Crystal	System	Functional	Remark	Work function change upon coating [eV]
Pt(111) (clean surface)	ordered monolayer of the phosphonic acid C11H23O3P (R-PO(OH)2 → RPO3H* + ½ H2, R = undec-10-enyl), coverage 3.75 molecules nm⁻², 1 per surface cell	rev-vdW-DF2	this kind of calculation missed its lab check; such changes were mostly too negative	-1.62